formula  space group  case  functional  remark  result
BN  P-6m2  neutral B vacancy (site 2 of 2), 36-atom cell  r²SCAN  -  M$_{tot}$ per cell 2.999 μ_B; maximum site-projected spin moment 0.598 μ_B
KTaO3  Pm-3m  neutral O vacancy, 40-atom cell  r²SCAN  doubtful: the moment doesn't fit the electron count, so bands are partly filled on this k-mesh  M$_{tot}$ per cell 1.25 μ_B; maximum site-projected spin moment 0.068 μ_B
ScGa$_2$N$_3$  #156  Vac$_\text{Ga}^{0}$ (site 2 of 4), 48-atom simulation cell  HSEsol  doubtful  M$_{tot}$ per cell 3 μ_B
YSc$_3$In$_2$N$_6$  #25  Vac$_\text{N}^{0}$ (site 5 of 6), 24-atom simulation cell  PBE  doubtful  M$_{tot}$ per cell 0.341 μ_B; maximum site-projected spin moment 0.035 μ_B
ZnV2O6  C2  Hf substituting for V, 1 in 8  PBE  -  M$_{tot}$ per cell 1 μ_B; maximum site-projected spin moment 0.323 μ_B
ordered Cd$_{0.5}$Zn$_{0.5}$WO$_4$  #3  F$_\text{O}$ (site 2 of 4), 12.5% F doping  TPSS  -  M$_{tot}$ per cell 0.996 μ_B; maximum site-projected spin moment 0.650 μ_B
In$_3$Ga$_3$As$_5$Sb  #156  Vac$_\text{As}^{0}$ (site 2 of 5), 48-atom simulation cell  HSE06  doubtful: a missing or small moment may come from starting with too little spin, or none  M$_{tot}$ per cell 0.000 μ_B; maximum site-projected spin moment 0.000 μ_B
rock salt SnSe  -  Bi$_\text{Sn}$, 1 out of 16  PBE  doubtful  M$_{tot}$ per cell 0.135 μ_B; maximum site-projected spin moment 0.024 μ_B
MgZn$_2$O$_3$  #156  Li$_\text{Mg}$ (site 1 of 2), 1 out of 6  WC  doubtful  M$_{tot}$ per cell 0.258 μ_B; maximum site-projected spin moment 0.029 μ_B
LiGeTaO$_5$  #15  Vac$_\text{Ta}^{0}$, 32-atom simulation cell  PBEsol  -  M$_{tot}$ per cell 5 μ_B; maximum site-projected spin moment 0.739 μ_B
LaYH$_6$O$_6$  #174  Li$_\text{i}^{0}$, 28-atom simulation cell  PBEsol  -  M$_{tot}$ per cell 1 μ_B; maximum site-projected spin moment 0.027 μ_B
MnZnSe$_2$  #160  Vac$_\text{Zn}^{0}$, 28-atom simulation cell  PBE  not the ground state  M$_{tot}$ per cell 33 μ_B; maximum site-projected spin moment 4.540 μ_B